Computed values

r²SCAN+rVV10 run on Ge(100)-(2×1), with one SH and one H on each dimer, and every SH on the same side of the row, band of the Ge-S stretch of SH bonded to Ge (4 modes per cell), 1.3 nm² cell finished: intensity-weighted centroid of the harmonic frequencies = 382 1/cm, vibrational wavenumber in the harmonic approximation with hydrogen exchanged for deuterium = 373 1/cm
r²SCAN+rVV10 run on SiO2(101) (α-cristobalite, 4.9 single silanols/nm²), loss peak (mostly the O-H stretch of hydrogen-bonded OH bonded to Si) in the infrared difference spectrum (after less before, reacting groups only, field normal to the surface, 20 cm-1 line width) of the step B-O-H* + Hf(NMe2)4 → B-O-Hf(NMe2)3* + HNMe2 (earlier: BCl3 binds at O-H and loses Cl as HCl, then H2O replaces the grafted group's Cl with OH, releasing HCl (twice)), 1.6 nm² surface cell (remark: such values missed their lab check in r2SCAN+rVV10; the product may have lower forms) finished: harmonic wavenumber = 3600 1/cm
RPBE at r²SCAN's lattice run on zinc-blende Si0.5Ge0.5 (F-43m, No. 216), boron-phosphorus pair (B_{Ge}–P_{Si}), an ordered alloy, charge 0, C3v symmetry, local vibrational mode: the 2nd highest of 5 finished: harmonic vibrational frequency (64-site supercell, single k-point) = 549 1/cm
r²SCAN+rVV10 run on β-Si3N4(0001) with 6.0 NH2/nm² and 6.0 NH/nm², band of the umbrella of CH3 bonded to C (mixed with the wag of CH2 bonded to C and N; one mode per cell) at the reacting site after the step N-Hf(NH2)(NEtMe)2* + NH3 → N-Hf(NH2)2(NEtMe)* + HNEtMe (earlier: Hf(NEtMe)4 binds at N-H and loses NEtMe as HNEtMe, then NH3 replaces the grafted group's NEtMe with NH2, releasing HNEtMe), 1.5 nm² surface cell (remark: such values missed their lab check in r2SCAN+rVV10; the product may have lower forms) finished: harmonic wavenumber = 1365 1/cm
r²SCAN+rVV10 run on pristine Al(111), gain peak (mostly the C-O stretch of CO bonded to Al) in the infrared difference spectrum (after less before, reacting groups only, field normal to the surface, 20 cm-1 line width) of the step Ru(dmbd)(CO)3 → Ru(dmbd)(CO)2* + CO* (dmbd = 2,3-dimethylbutadiene), 1.1 nm² surface cell (remark: such values missed their lab check in r2SCAN+rVV10; the product may have lower forms) finished: harmonic wavenumber = 1981 1/cm
RPBE at r²SCAN's lattice run on wurtzite ZnO (P63mc), F on O's site next to Na on Zn's site, charge 0, Cs symmetry, local vibrational mode: the 2nd highest of 2, in a phonon gap (remark: its lab check passed, but had no case like this) finished: harmonic wavenumber = 302 1/cm
r²SCAN+rVV10 run on bare Ru(0001), band of the symmetric Co-C stretch of CH bonded to two C and Co (one mode per cell) at the reacting site after the step CoCp(CO)2 → Co(C5H5)(CO)* + CO*, 1.0 nm² cell (remark: such values missed their lab check in r2SCAN+rVV10; the product may have lower forms) finished: harmonic wavenumber = 401 1/cm, vibrational wavenumber in the harmonic approximation with hydrogen exchanged for deuterium = 386 1/cm
DFT (PBEsol) run on OH/4H-SiC(0001) (1 ML, Si on-top sites), band of the Si-O stretch of OH bonded to Si (mixed with the rock of CH3 bonded to Si; 2 modes per cell) at the reacting site after the step O-H* + SiMe3(NMe2) → O-SiMe3* + HNMe2, 1.0 nm² surface cell (remark: an idealized termination; the product may have lower forms) finished: intensity-weighted centroid of the harmonic frequencies = 836 1/cm
HSE06 at r²SCAN's lattice run on GaN, aluminum-nitrogen pair (Al_{Ga}–N_{i}), charge 0, C1 symmetry, local vibrational mode: the highest of 6, mainly a stretch of N-N finished: harmonic wavenumber = 1312 1/cm
DFT (PBEsol) run on (2×1)-reconstructed Si(100) surface with each dimer atom capped by a single H, band of the twist of CH2 bonded to two C (mixed with the rock of CH3 bonded to C; one mode per cell) at the reacting site after the step Si-H* + Ru(EtCp)(dmpd) → Si-Ru(EtCp)* + Hdmpd (dmpd = 2,4-dimethylpentadienyl), 1.2 nm² surface cell (remark: the product may have lower forms) finished: harmonic wavenumber = 1225 1/cm
rev-vdW-DF2 run on hydroxylated m-ZrO2(-111) surface at a bridging OH coverage of 4.5 nm⁻², band of the Hf-Cl stretch of Cl bonded to Hf (one mode per cell) at the reacting site before the step O-HfCl3* + H2O → O-HfCl2(OH)* + HCl (earlier: HfCl4 binds at O-H and loses Cl as HCl), 1.3 nm² surface cell (remark: such values missed their lab check in r2SCAN+rVV10; less sure, as it couples to atoms that were held) finished: harmonic wavenumber = 335 1/cm
RPBE at r²SCAN's lattice run on InP, carbon-carbon pair (C_{P}–C_{P}), charge +2, Cs symmetry, local vibrational mode: the 2nd highest of 5, in a phonon gap (remark: its lab check passed, but had no case like this) finished: harmonic vibrational frequency (64-site supercell, single k-point) = 257 1/cm
rev-vdW-DF2 run on pristine Ir(111), band of the antisymmetric N-C stretch of CH3 bonded to N (mixed with the rock of CH3 bonded to N; the higher in wavenumber of 2 such; one mode per cell) at the reacting site before the step NMe2* + H* → HNMe2 (earlier: HNMe2 dissociates at a bond to H), 1.0 nm² surface cell (remark: such values missed their lab check in r2SCAN+rVV10) finished: harmonic wavenumber = 1106 1/cm
DFT (PBEsol) run on 2H-WS2 (P63/mmc), N on S's site, 2H polytype, at the measured lattice, charge 0, C3v symmetry, local vibrational mode: the highest of 3 finished: harmonic wavenumber = 600 1/cm
rev-vdW-DF2 run on amorphous InGaZnO4 with 6.9 OH/nm², band of the Si-H stretch of SiH2 bonded to N and O (the lower in wavenumber of 2 such; one mode per cell) at the reacting site before the step O-H* + O-SiH2(NHtBu)* → (O)2SiH2* + tBuNH2 (earlier: SiH2(NHtBu)2 binds at O-H and loses NHtBu as tBuNH2), 1.2 nm² surface cell (remark: such values missed their lab check in r2SCAN+rVV10; one small patch, and a learned potential made the glass) finished: harmonic wavenumber = 2105 1/cm
PBEsol at r²SCAN's lattice run on HfO2 (Pca21, No. 29), carbon-strontium pair (C_{O}–Sr_{Hf}), charge +1, at a 3-fold site of O, C1 symmetry, local vibrational mode: the highest of 2 (remark: its lab check passed, but had no case like this) finished: harmonic wavenumber = 1072 1/cm
DFT (PBEsol) run on pristine Rh(111), band of the Rh-C stretch of CH3 bonded to Al and Rh (one mode per cell) at the reacting site before the step Cl* + AlMe2* → AlMe2Cl (earlier: AlMe2Cl monomer dissociates at its bond to Cl), 1.0 nm² surface cell (remark: such values missed their lab check in r2SCAN+rVV10) finished: harmonic wavenumber = 444 1/cm
rev-vdW-DF2 run on GaAs(110) with OH and H coadsorbed one per site on all first-layer Ga and As atoms respectively, band of the bend of OH bonded to Ga (the lower in wavenumber of 2 such; 2 modes per cell) at the reacting site after the step O-H* + MoO2Cl2 → O-MoO2Cl* + HCl, 1.4 nm² surface cell (remark: the product may have lower forms) finished: intensity-weighted centroid of the harmonic frequencies = 841 1/cm
r²SCAN+rVV10 run on AlN(10-10) with NH2 and H coadsorbed one per site on all first-layer Al and N atoms respectively, band of the wag of NH2 bonded to Hf (mixed with the rock of NH2 bonded to Hf; one mode per cell) at the reacting site before the step N-H* + N-Hf(NH2)3* → (N)2Hf(NH2)2* + NH3 (earlier: HfCl4 binds at N-H and loses Cl as HCl, then NH3 replaces the grafted group's Cl with NH2, releasing HCl (three times)), 0.9 nm² surface cell (remark: less sure, as it couples to atoms that were held) finished: harmonic wavenumber = 401 1/cm
RPBE at r²SCAN's lattice run on β-Ga2O3 (C2/m, No. 12), indium-silicon pair (In_{Ga}–Si_{Ga}), charge +1, at a 6-fold site of Ga and a 4-fold site of Ga, C1 symmetry, local vibrational mode: the 2nd highest of 4 (remark: its lab check passed, but had no case like this) finished: harmonic wavenumber = 892 1/cm
HSE06 at r²SCAN's lattice run on CuAu-I ordered In0.5Ga0.5As (P-4m2, No. 115), silicon-zinc pair (Si_{Ga}–Zn_{Ga}), In and Ga in alternate (001) planes (the real alloy is mostly random), charge 0, Cs symmetry, local vibrational mode: the 2nd highest of 3, mainly a stretch of As-Si finished: harmonic vibrational frequency (64-site supercell, single k-point) = 351 1/cm
rev-vdW-DF2 run on pristine Pt(111), band of the antisymmetric Pt-O stretch of O bonded to three Pt (2 modes per cell) at the reacting site after the step RuO4 → RuO3* + O*, 1.1 nm² surface cell (remark: such values missed their lab check in r2SCAN+rVV10; the product may have lower forms) finished: intensity-weighted centroid of the harmonic frequencies = 377 1/cm